Simulation summary

fluorinated alpha-Al2O3(0001), 10.2 F/nm², reaction Al(NMe2)* + F* + Ga(NMe2)3(g) → Al(NMe2)2* + GaF(NMe2)2(g) at a top Al atom (originally bonded to 3 F and 3 O), with surface reconstruction, 1.37 nm² surface cell / RPBE//r2SCAN+rVV10 (remark: not checked against measurements; the starting site has a lower form; the surface has many rebuilt forms, and lower ones may exist) / reaction energy of the ligand's uptake 0.20 eV
a-SiO2 with an areal fluorine density of 4.1×10¹⁴ cm⁻², reaction Si* + F* + HI(g) → SiI* + HF(g) at a top Si atom (originally bonded to 3 O and 1 F), 1.45 nm² surface cell / HSE06-D3(BJ)//r2SCAN+rVV10 (remark: not checked against measurements; one patch of a glass that a learned potential made) / reaction energy of the ligand's uptake 0.63 eV